Computed values

We ran SCAN on tetragonal Sc4AlGaN6 (P4/mmm, tetragonal) (1 + 1 superlattice) (remark: doubtful: it includes the strain energy of another functional's geometry) and found that its ΔHf is -1.7 eV per atom.